r²SCAN predicts that substitutional Cr on the Ga site in indium gallium zinc oxide in No. 10 (cation-ordered structure, total magnetic moment 2 μB for q = +1 and 3 μB for q = 0) (remark: from an extrapolated curve; such values missed their lab check) has an E(q = 0, R_eq of q = +1) − E(q = 0, R_eq of q = 0) of 1.02 eV and a dimensionless Huang–Rhys coupling constant S for the defect relaxing in charge state 0 from its charge +1 geometry of 29.